Computed values

Crystal & Space group & Theory & Lowest zone-center optical phonon frequency (negative if imaginary) [1/cm] \\
\hline
orthorhombic SnSi$_2$Ge$_3$ & Pmn2$_1$, #31 & SevenNet-l3i5 (machine-learned potential) & 54.56 \\
FeCoNi & I4mm & MACE-MPA-0 (machine-learned potential) & 133.9 \\
orthorhombic RuNi$_2$Si$_6$ & Immm, #71 & PET-OMat-S (machine-learned potential) & 109.6 \\
MnFe2 & Fmmm & PET-OMat-S (machine-learned potential) & 122.6 \\
tetragonal LiCaMg$_2$ & P4/mmm, #123 & PBEsol & 153.4 \\
Al2PAs & Pmn21 & MACE-MPA-0 (machine-learned potential) & 96.07 \\
rhombohedral ZnGeN$_2$ & R3m, #160 & PET-MAD-S 1.6 (machine-learned potential) & 133.6 \\
trigonal InGaSeTe & P3m1, #156 & PBE+D3(BJ) & 18.45 \\
monoclinic Mo$_2$S$_3$Te & Cm, #8 & PET-OMat-S+D3(BJ) (machine-learned potential) & 72.49 \\
monoclinic AgAlCl$_4$ & C2/m, #12 & PET-OMat-S+D3(BJ) (machine-learned potential) & 45.24 \\
orthorhombic FeCoPt$_2$ & Pmmm, #47 & MACE-MPA-0 (machine-learned potential) & 84.76 \\
trigonal InAlNSb & P3m1, #156 & PET-OMAD-S (machine-learned potential) & 54.49 \\
trigonal Hf$_2$TiC$_3$ & P$\bar{3}$m1, #164 & PET-OMat-S (machine-learned potential) & 116.9 \\
SrMgSe2 & P4/mmm & PBEsol & -48.14 \\
hexagonal TiMoSi$_2$ & P$\bar{6}$m2, #187 & PBEsol & 175.8 \\
monoclinic MgGeO$_3$ & C2/m, #12 & SevenNet-l3i5+D3(BJ) (machine-learned potential) & 132.6 \\
trigonal CdHgZnS$_3$ & P3m1, #156 & Stillinger-Weber (force field) & 62.80 \\
Sb4Se3Te3 & C2/m & PBE & 27.28 \\
tetragonal CoNi$_4$Al$_5$ & P4/m, #83 & PBE & 118.7 \\
orthorhombic TaNbB$_2$ & Amm2, #38 & PET-OMAD-S (machine-learned potential) & 184.3 \\
monoclinic Pb$_5$S$_4$Se & C2/m, #12 & PBE & 31.64 \\
Li2TaNbO6 & R-3 & SevenNet-l3i5 (machine-learned potential) & -99.74 \\
monoclinic PtNiAl$_2$ & P2$_1$, #4 & PET-OMat-S (machine-learned potential) & 103.4 \\
monoclinic SnGe$_2$N$_4$ & P2$_1$/m, #11 & MACE-MPA-0+D3(BJ) (machine-learned potential) & 75.10 \\